crystal; space group; case; experiment; theory; remark; result
Ba2Cu3O5; No. 65; neutral copper vacancy (V(Cu)) (site 2 of 2), 50-atom supercell, referenced to the pure elements; -; rMS-RPBEl; doubtful: it includes the strain energy of another functional's geometry; formation energy 0.70 eV
CaGaRhY; No. 38; (010) slab, 6.0 Å slab; -; DFT (r2SCAN); -; surface energy 1.05 J/m2
AgHfZn14; No. 38; neutral silver antisite on the zinc site (Ag(Zn)) (next to 11 Zn), 32-site supercell; -; DFT (PBEsol); -; "mean outward shift of the defect site's first shell of neighbours 0.034 Å; largest shift of a host atom 0.195 Å"
cubic Nb3Sn; -; platinum incorporated on the tin sublattice (Pt(Sn)), site fraction 1/8; -; PET-MAD-S 1.6 (machine-learned potential); -; substitution energy -0.57 eV
CoNi3; No. 123; -; -; DFT (PBEsol); -; "density of states within about 0.2 eV of the Fermi level 1.183 states/eV per atom; mean Fermi velocity 2.873 10⁵ m/s; spin polarisation near the Fermi level -72.12 %; shear modulus (Hill average) 117.1 GPa; Young's modulus (Hill average) 300.7 GPa; elastic constant C11 432.2 GPa"
Pb3Se4Zn; No. 221; -; -; r²SCAN+SOC; -; volume 27.0 Å³/atom
Sc4SbTeS3; Cm; -; -; hybrid DFT (HSE06); -; calculated band gap 0.00 eV
Hf2Zr2S3O3; Cm; -; -; DFT (r2SCAN); -; formation energy -2.44 eV/atom
Y6GaSb2; P31m; neutral Sb vacancy, 27-atom cell, from the pure elements; -; DFT (r2SCAN); -; formation energy 4.09 eV
Au2SiTe4; No. 121; -; -; DFT (PBEsol); -; "density of states within about 0.2 eV of the Fermi level 0.607 states/eV per atom; shear modulus (Hill average) 9.81 GPa; Young's modulus (Hill average) 27.05 GPa; elastic constant C11 40.98 GPa; elastic constant C12 30.69 GPa; elastic constant C13 35.79 GPa"
BaPdO3; P63mc; (11-20) surface, 11.3 Å film; -; hybrid DFT (HSE06); -; "mean distance to the nearest neighbour 2.119 Å; distance between the film's outermost nuclei 10.71 Å; shortest distance between two atoms 1.954 Å"
As2Ge2Sr; No. 166; two-dimensional structure, 2-layer; -; MGGAC; -; electron affinity 3.77 eV
cubic Laves phase Co2Y; -; -; -; PBEsol+DMFT; -; "largest lasting moment of a d shell in the paramagnet 0.408 μB; largest instantaneous moment of a d shell 1.507 μB"
Mg9LaY2; C2/m; neutral Mg vacancy (site 1 of 3), 36-atom cell, from the pure elements; -; DFT (PBEsol); -; formation energy 1.42 eV
BaBi5; Immm; (100) surface, 5.1 Å film; -; hybrid DFT (HSE06); -; calculated band gap 0.00 eV
Sr2AuN; R3m; (11-20) surface, 3.8 Å film; -; hybrid DFT (HSE06); -; electron affinity 1.68 eV
tetragonal STl; No. 140; (101) slab, 10.2 Å slab; bulk STl (α-NaFeO2 type, R-3m): optical gap = 1.0 eV (normal conditions, approximate, optical absorption); HSE06@PBE; -; calculated smallest direct gap 1.985 eV
Mo4PtTa5; No. 123; (101) slab, 12.6 Å slab; -; hybrid DFT (HSE06); doubtful: the cells may differ in a second way, such as a distortion that only some of them made, so their differences needn't come from the stated change; work function 3.70 eV
CCaPRu2; No. 63; (100) slab, 3.8 Å slab; -; DFT (PBEsol); -; surface energy 1.74 J/m2
GaSb3Sr3; No. 14; zinc incorporated on the gallium sublattice (Zn(Ga)) (site 1 of 2), site fraction 1/8; -; DFT (PBEsol); doubtful; substitution energy 0.06 eV
Rh2NiAl4; R-3m; (0001) surface, 20.0 Å film; -; hybrid DFT (HSE06); doubtful: it includes the strain energy of another functional's geometry; surface energy 1.61 J/m2
AuCu5Sn4; No. 1; -; -; DFT (r2SCAN); -; density of states within about 0.4 eV of the Fermi level 0.298 states/eV per atom
GaZn4; No. 12; -; -; PET-OMAD-S (machine-learned potential); -; "shear modulus (Hill average) 12.60 GPa; Young's modulus (Hill average) 35.82 GPa; Poisson's ratio (Hill average) 0.421; longitudinal speed of sound in a polycrystal 3.539 km/s; transverse speed of sound in a polycrystal 1.305 km/s; elastic Debye temperature 179.4 K"
L12 Pd3V; -; aluminum incorporated on the palladium sublattice (Al(Pd)), site fraction 1/24; -; DFT (PBEsol); -; "lattice constant a 3.841 Å; mean distance from the doped site to its 12 nearest neighbours 2.713 Å; change in volume per atom 0.248 %"